Calculated properties

## CH$_3$NH$_2$(a) → CH$_3$(a) + NH$_2$(a) at the Si-terminated CoSi$_2$(111) surface
rev-vdW-DF2 results
remark: not checked against measurements
ΔE$_{rxn}$ (species adsorbed separately): -0.62 eV

## gas-phase OH⁺ formation via e⁻ + H$_3$PO$_3$ → HOPHO + OH⁺ + 2e⁻, parent molecule: phosphonic acid
r2SCAN-D4//ωB97X-D3(BJ) results
remark: not checked against measurements
thermochemical threshold E$_{th}$(0 K): 17.81 eV

## (2×1) Si(100) with Br on every dimer atom, one each, etch step (*Si)2SiBr2 → the surface without it + SiBr2(g) (SiBr2 leaving; once the site has reacted with 1 HBr), 1.18 nm² surface cell
r2SCAN+rVV10 results
remark: not checked against measurements; includes the strain of a crowded layer
surface reaction energy before product desorption: 1.78 eV

## amorphous ternary oxide containing indium and zinc in a mole ratio of 1 to 3, O atom (bonded to 1 In and 3 Zn; 2.72 Å from the defect) at an O vacancy (charge +2; the missing O was bonded to 1 In and 3 Zn; nearest metals Zn at 2.1 Å, In at 2.2 Å, Zn at 2.3 Å, Zn at 2.4 Å and In at 3.4 Å)
r2SCAN results
remark: such values missed their lab check; a learned potential made the glass; includes a lasting rearrangement of the glass
¹⁷O QCC (C_Q): 3.50 MHz
quadrupole asymmetry parameter η: 0.33